First-principles data

CdZn2S2Se (space group R3m)
functional: PBEsol+D3(BJ)
remark: doubtful: it includes the strain energy of another functional's geometry
E_form: -0.67 eV/atom

Ag3Pt3NiSn (space group Amm2)
functional: SevenNet-l3i5 (machine-learned potential)
E_form: -0.08 eV/atom

ScPd2Co (space group P4/mmm)
functional: MS2
E_form: -0.66 eV/atom

HfRu2TiN2 (space group Pm)
functional: r2SCAN
E_form: -0.70 eV/atom

Ni6AlSe2 (space group I4mm)
functional: revTPSS
remark: doubtful: it includes the strain energy of another functional's geometry
E_form: -0.33 eV/atom

UPdCu4 (space group F-43m)
functional: SevenNet-l3i5 (machine-learned potential)
E_form: -0.09 eV/atom

Nb2Ag (space group I4/mmm)
functional: r2SCAN+rVV10
remark: doubtful: it includes the strain energy of another functional's geometry
E_form: 0.12 eV/atom

Mn4Pd8MgGaBi2 (space group C2/m)
functional: r2SCAN
E_form: -0.45 eV/atom

Ba2Ir3O8 (space group C2/m)
functional: optB88-vdW
remark: doubtful: it includes the strain energy of another functional's geometry
E_form: -1.81 eV/atom

Pb2HgSnTe4 (space group R3m)
functional: HSE06
remark: doubtful: it includes the strain energy of another functional's geometry
E_form: -0.29 eV/atom

CaPb4Te2Se3 (space group Cm)
functional: r2SCAN
E_form: -0.89 eV/atom

ZrAu6Al (space group P4/mmm)
functional: PBEsol
E_form: -0.27 eV/atom

RbInAsH (space group P6_3mc)
functional: LDA
remark: doubtful: it includes the strain energy of another functional's geometry
E_form: -0.36 eV/atom

Mg2BeCd2HgS6 (space group Pm)
functional: r2SCAN
E_form: -1.00 eV/atom

Rh4NiCu (space group P3m1)
functional: SCAN
remark: doubtful: the cell isn't fully relaxed
E_form: 0.07 eV/atom

Pd3TeSSe4 (space group P3m1)
functional: r2SCAN
remark: doubtful: it includes the strain energy of another functional's geometry
E_form: -0.29 eV/atom

SrYFe2O5 (space group P4/mmm)
functional: PBEsol
E_form: -2.28 eV/atom

ZnSnAs2 (space group Amm2)
functional: LDA
remark: doubtful: it includes the strain energy of another functional's geometry
E_form: -0.04 eV/atom
measured: ZnSnAs2 (I-42d): formation enthalpy -58.6 kJ/mol, or -0.152 eV/atom

ScHf2Fe9 (space group R-3m)
functional: MACE-MPA-0 (machine-learned potential)
E_form: -0.22 eV/atom

TiW4Si3C8 (space group P3m1)
functional: PBEsol
E_form: 0.29 eV/atom

Co7Ge (space group Pmm2)
functional: PBEsol
E_form: -0.05 eV/atom

Hf3S2Te4 (space group P3m1)
functional: LDA
remark: doubtful: it includes the strain energy of another functional's geometry
E_form: -1.08 eV/atom

BeCu2SiS4 (space group Ama2)
functional: HSE06
E_form: -0.72 eV/atom

GdAgAl4Ge2 (space group R-3m)
functional: r2SCAN
E_form: -0.32 eV/atom